DFT results

amorphous SiO2 with 4.1 OH per nm², tricarbonyl(trimethylenemethane)ruthenium adsorbed on a full inhibitor layer of 1,3-dimethylimidazol-2-ylidene (bound by IMe + H* → C5H9N2*; 0.7 per nm²), 1.45 nm² cell, gas at 10 Pa; transition-state theory on optB88-vdW//r2SCAN+rVV10 (remark: not checked against measurements; one patch of a glass that a learned potential made; the slab has a lower form; with estimated vibrations); log10 θ_mol,eq (fractional, non-reactive) at 250 °C -5.8
clean ruthenium (0001) surface, RuO4 adsorbed on a full inhibitor layer of iodoethane (bound by EtI → C2H4* + I* + ½ H2; 2.5 per nm²), cell footprint 1.57 nm², gas pressure set to 10 Pa; transition-state theory on optB88-vdW//r2SCAN+rVV10 (remark: not checked against measurements; its electronic state is in doubt; the inhibitors move aside, over an unknown barrier; with estimated vibrations); log10 θ_mol,eq (fractional, non-reactive) at 250 °C 0.0
amorphous Si₃N₄, surface groups: 4.3 NH₂/nm² + 4.3 NH/nm², H2O adsorbed on a full inhibitor layer of hexafluoroacetylacetone (enol) (bound by Hhfac + NH2* → C5HO2F6* + NH3; 1.7 per nm²), cell footprint 1.16 nm², gas pressure set to 10 Pa; transition-state theory on HSE06-D3(BJ)//r2SCAN+rVV10 (remark: r2SCAN+rVV10 missed its lab check on layers' densities and losses; one patch of a glass that a learned potential made; the slab has a lower form); log10 θ_mol,eq (fractional, non-reactive) at 250 °C -8.7
clean tungsten (110) surface, bis(acetylacetonato)dicarbonylruthenium adsorbed, cell footprint 1.48 nm², gas pressure set to 10 Pa; transition-state theory on r2SCAN+rVV10 (remark: crowded by its periodic images; the adsorbed molecule has a nearly broken bond); log10 θ_mol,eq (fractional, non-reactive) at 250 °C 0.0